Task: estimate the GGA-PBEsol result for a neutral Pt-on-Al antisite (next to 6 Al, 4 Cu and 2 Pt) in Pt3Cu2Al3 (space group P4mm) (32-atom cell).
Answer: density of states within about 0.4 eV of the Fermi level 0.376 states/eV per atom

Task: estimate the HSE12s result for the neutral lanthanum self-interstitial in La1 Pt3 Sn1 (space group P4mm) (30-atom supercell).
Answer: density of states within about 0.4 eV of the Fermi level 0.390 states/eV per atom